First-principles data

orthorhombic Zr$_4$RhPt (space group Cmmm, #65) | r2SCAN meta-GGA | absorptive part of the interband relative permittivity at 3 eV 15 | absorptive part of the interband relative permittivity at 5 eV 11
hexagonal Yb$_5$Si$_3$O$_{12}$S (space group P6$_3$/m, #176) | r2SCAN meta-GGA | n(Yb 5d) per atom summed over filled states 1.1 | centre of gravity of the occupied Yb 5d states with respect to the Fermi energy -4.64 eV | n(Yb 4f) per atom summed over filled states 13.3 | centre of gravity of the occupied Yb 4f states with respect to the Fermi energy -1.64 eV | n(Si 3p) per atom summed over filled states 0.9 | centre of gravity of the occupied Si 3p states with respect to the Fermi energy -5.91 eV
Li2PuF6 (space group P-31m) | r2SCAN meta-GGA | electron mass parallel to the c-axis 34 mₑ
cubic SrMg (space group Pm-3m, #221) | r2SCAN meta-GGA (remark: metallic, and in good metals electrons carry most of the heat) | κ$_{el}$ at 300 K from the Wiedemann–Franz relation 39 W/mK | Pugh's ratio B/G 1.70 | longitudinal wave speed c$_L$ 3.82 km s⁻¹ | v$_t$ 2.19 km s⁻¹ | average sound velocity 2.44 km s⁻¹ | T$_D$ 218 K | κ$_{min}$ 0.41 W/mK
orthorhombic Y$_4$Au$_3$Ga (space group Pmm2, #25) | r2SCAN meta-GGA | reflectance (λ = 450 nm) 45 % | reflectance (λ = 550 nm) 57 % | reflectance (λ = 633 nm) 58 % | reflectance (λ = 650 nm) 58 %
Ti2PdC (space group P63/mmc) | r2SCAN meta-GGA | titanium electric field gradient (V$_{zz}$) -0.01 ×10²¹ V/m² | palladium electric field gradient (V$_{zz}$) 11.5 ×10²¹ V/m² | quadrupole asymmetry parameter for palladium 0.00 | absolute value of eQV_zz/h at the palladium nucleus 184 MHz | highest Pd NQR frequency 55.3 MHz | carbon electric field gradient (V$_{zz}$) 0.19 ×10²¹ V/m²
orthorhombic Ca$_3$Au$_3$Zn$_2$ (space group Cmcm, #63) | r2SCAN meta-GGA | daylight transmittance of a 10 nm film 34 % | width of the photon-energy range with hyperbolic dispersion 0.00 eV | mean imaginary dielectric constant ε₂ due to interband transitions at wavelengths of 800 to 2500 nm 42
rhombohedral Tl$_2$MgCdBr$_6$ (space group R-3, #148) | r²SCAN+rVV10 shifted to the HSE06 gap | refractive index perpendicular to the c axis at 589 nm 2.14 | index of refraction for c-polarized light (589 nm) 2.10
cubic K$_4$Pa$_3$UO$_{12}$ (space group Im-3m, #229) | r²SCAN shifted to the HSE06 gap | zero-frequency electronic refractive index 1.89 | ε$_{inf}$ 3.59 | real refractive index (589 nm) 1.93 | Abbe number V$_d$ 41 | optical absorption edge at 1 μm⁻¹ (direct transitions only) 6.15 eV | calculated E$_{onset}$ − E$_g$ 2.13 eV
K2TiF6 (space group P-3m1) | r²SCAN with spin–orbit coupling | valence-band spin splitting Δ$_v$ 0.00 meV | valence-band spin-splitting coefficient α 0.00 eV Å | CB spin splitting 0.00 meV | spin-splitting parameter α of the conduction band 0.00 eV Å
ZrPoS (space group P3m1) | r²SCAN+rVV10 | DOS at the Fermi level (SOC included) 0.34 per eV per atom
monoclinic RbCuBr$_2$F (space group P2$_1$/m, #11) | r²SCAN+rVV10 | splitting between the top valence band and the next same-spin band 0.18 eV